DFT results

Calculations on caesium germanium bromide (R3m) with vdW-DF-cx yield a mass per unit volume of 2.28 g cm⁻³ and a signed distance to the hull of all other phases (positive above) of 167 meV atom⁻¹.

Calculations on RbAlTe2O8 (C2/m) with HSE06 yield a calculated E_g^dir of 3.56 eV.

With r2SCAN, we obtain for Ni3Fe (I4/mmm) a mass per unit volume of 8.88 g cm⁻³, a signed distance to the hull of all other phases (positive above) of 32 meV atom⁻¹, a cohesive energy per atom of 4.75 eV atom⁻¹ and a density of states at the Fermi energy of 0.98 per eV per atom.

With r2SCAN+U, we obtain for Mn2SiO4 (Pnma) a heat of formation of -2.53 eV atom⁻¹. Experimentally, it has a formation enthalpy of -1728 kJ/mol (tephroite, 298 K).

With r2SCAN, we obtain for lead manganite (Pnma) a volume of 13.0 Å³ per atom.

Calculations on La2BrCl2 (R3m) with HSEsol yield a mass per unit volume of 5.01 g cm⁻³ and a signed distance to the hull of all other phases (positive above) of 114 meV atom⁻¹.

With HSE06, we obtain for Hg3Tl2Ge2Te8 (P222) a calculated bandgap of 1.04 eV.

Calculations on IrOs3MnTi3 (R-3m) with r2SCAN yield a net magnetization of 0.48 μB/atom.